Calculated properties

Calculations on the reaction Ir(cod)* + O* → Ir(cyclo[CCH2CH2CHCHCH2CH2CH])* + OH* on Ir(111) (cod: 1,5-cyclooctadiene) with rev-vdW-DF2 (remark: this method puts whole depositions too far uphill) yield a reaction energy (each species adsorbed separately) of 0.09 eV.
With a collision-limit estimate on ωB97M(2)//PBE0-D3(BJ), we obtain for the gas-phase reaction ZrH(NMe2)3 → Zr(NMe2)3 + H (remark: not checked against measurements) a log10 of an upper bound on the high-pressure rate constant in s⁻¹ (200 °C) of -19.2, a log10 of an upper bound on the high-pressure rate constant in s⁻¹ (300 °C) of -12.9 and a log10 of an upper bound on the high-pressure rate constant in s⁻¹ (400 °C) of -8.6.
Calculations on freestanding 1T-ZrS2 monolayer with one Au adatom with HSE06 (remark: such sites, shapes and spins missed their lab check) yield a height of the Au atom above the sheet's outer atomic plane (charge -1) of 0.53 Å and a Bader charge of the Au atom (charge -1) of -0.10 e.
With HISS, we obtain for Cl on O's site in amorphous In-Ga-Zn oxide (In:Ga:Zn = 1:2:1) (at an O site originally bonded to Ga at 1.95 Å, Ga at 1.98 Å, Zn at 2.03 Å, In at 2.16 Å) (remark: a learned potential made the glass; not checked against measurements; one site in one model) a reaction energy of filling the O vacancy (negative if favourable) (from ½Cl2, charge 0 when empty and +1 when filled, Fermi level at the conduction band minimum) of -2.02 eV and a reaction energy of filling the O vacancy (negative if favourable) (from ½Cl2, charge +2 when empty and +1 when filled, Fermi level at the conduction band minimum) of -3.05 eV.
With r2SCAN+rVV10 on rev-vdW-DF2 geometries, we obtain for an ordered monolayer of the sulfonic acid C18H38O3S (R-SO3H → RSO3* + H*, R = octadecyl, H* on a surface anion) on clean (101) facet of anatase-phase TiO2 (surface density 3.45 molecules per nm², 2 in each cell) (remark: this kind of calculation missed its lab check; such changes were mostly too negative) a change in work function on coating (the step in the vacuum level, with no band bending) of -0.33 eV.
With ωB97M-V//ωB97X-D3(BJ), we obtain for gas-phase dissociative attachment (e + Pb(OH)3 → OH⁻ + Pb(OH)2) (remark: not checked against measurements) a thermochemical threshold energy at 0 K of -0.82 eV.
With optB88-vdW//rev-vdW-DF2, we obtain for the reaction Ta((CH3)3CN)(N(CH3)2)3(g) + 2 SiH3CH3(g) → TaSi2(s) + CH3C(CH2)CH3(g) + 1/3 CH3CHCH2(g) + 3 CH3NCH2(g) + HCN(g) + 13/2 H2(g) (remark: this method missed its lab check, putting depositions too far uphill) an electronic reaction energy of 7.21 eV, a reaction free energy with each gas at 1 bar (200 °C) of 0.49 eV, a reaction free energy with each gas at 1 bar (300 °C) of -0.67 eV and a reaction free energy with each gas at 1 bar (400 °C) of -1.85 eV.
Calculations on an O atom (neighbours Zn at 1.95 Å (which has 4 O), In at 2.06 Å (5 O), In at 2.16 Å (5 O), In at 2.64 Å (6 O)) in amorphous In-Ga-Zn oxide (In:Ga:Zn = 2:1:2) (defect-free, quenched sample 4, 1 eV broadening, energy scale calibrated to ZnO's measured peak) with r2SCAN with half a core hole (remark: such values missed their lab check; a learned potential made the glass) yield an onset of the O K-edge absorption (where the cross-section reaches 0.25 Mb) of 531.36 eV, a centroid of the O K-edge absorption (over 528 to 548 eV) of 538.15 eV, a peak energy of the O K-edge absorption (1st of 3 peaks) of 533.8 eV, a peak energy of the O K-edge absorption (2nd of 3 peaks) of 538.3 eV and a peak energy of the O K-edge absorption (3rd of 3 peaks) of 545.3 eV.
Calculations on thermal ALD of Al3Ta on Al-terminated Al3Ta(110) from TaBr5, then Al(CH3)3 (doses: 10 Pa for 2 s then 100 Pa for 10 s, with 5 s purges) with a mean-field microkinetic model on r2SCAN+rVV10//rev-vdW-DF2 (worse than guessing on published processes) (remark: this model missed its lab check; saturation is unsure, as dense layers rebuild the surface; the cycles deposit an excess of the co-reactant's metal, off the film's composition, with solid C favoured; the amount may depend on the film's assumed reach; the co-reactant alone keeps depositing its own metal) yield a net Al growth per cycle (400 °C) of 54 atoms/nm² and a net Ta growth per cycle (400 °C) of 2.8 atoms/nm².
With B2GP-PLYP-D3(BJ)//ωB97X-D3(BJ), we obtain for the gas-phase dissociative electron attachment e⁻ + PH(OMe) → PH⁻ + OCH3 (remark: not checked against measurements) a thermochemical threshold energy at 0 K of 2.42 eV.
Calculations on a vacancy of O in rutile GeO2 (P42/mnm) (charge +1, spin 1/2, about C2v symmetry, nucleus: Ge with 5 O at 1.82 to 1.90 Å, with the most spin, mean of 2 alike) with r2SCAN on HSE06 geometries (remark: this charge is never the stable one) yield a quadrupole coupling eQVzz/h of ⁷³Ge of 16.3 MHz and a net spin on the atom (in its Voronoi cell) of 0.211 electrons.
With r2SCAN, we obtain for Ni on Ge's site in zinc-blende GeSi (F-43m) (ordered model, neutral) (remark: rough, as its electronic state depends on the k-points) an on-site force constant of Ni (softest direction) of 10.1 eV/Å², an on-site force constant of Ni (intermediate direction) of 10.1 eV/Å² and an on-site force constant of Ni (stiffest direction) of 16.0 eV/Å².